Task: estimate the r²SCAN+rVV10 result for spinel magnesium scandium selenide (Fd-3m, cubic).
Answer: formation energy per atom -1.8 eV/atom

Q: What does r²SCAN give for Ta2N (ditantalum nitride) (Pnnm, orthorhombic)?
A: The formation energy per atom is -1.0 eV/atom.
Experiment gives Ta2N (phase not stated) a formation enthalpy of -65 kcal/mol (298 K).

Q: What does GGA-PBEsol give for PtCu4Zn2 (Immm, orthorhombic)?
A: The formation energy per atom is -0.2 eV/atom.

Q: What does r²SCAN give for Sr2(CO3)(SO3) (Pm, monoclinic)?
A: The formation energy per atom is -2.4 eV/atom.

Q: What does r²SCAN+rVV10 give for CaHgCl4 (I41/a)?
A: The formation energy per atom is -1.8 eV/atom.

Task: estimate the r²SCAN result for KNa2As (Fm-3m, cubic).
Answer: formation energy per atom -0.5 eV/atom

Task: estimate the r²SCAN result for Ba2CdO3 (Immm, orthorhombic).
Answer: formation energy per atom -2.2 eV/atom

Q: What does r²SCAN+rVV10 give for KLiTe (P4/nmm, tetragonal)?
A: The formation energy per atom is -1.3 eV/atom.

Q: What does r²SCAN give for SrMgSn2O6 (R3)?
A: The formation energy per atom is -2.3 eV/atom.

Task: estimate the r²SCAN+D4 result for Bi4S3Br6 (P31m, trigonal).
Answer: formation energy per atom -0.6 eV/atom

Q: What does r²SCAN give for RbAlTiO4 (P21, monoclinic)?
A: The formation energy per atom is -3.0 eV/atom.

Q: What does r²SCAN+rVV10 give for Ge2(SH)2S3 (Fdd2, orthorhombic)?
A: The formation energy per atom is -0.3 eV/atom.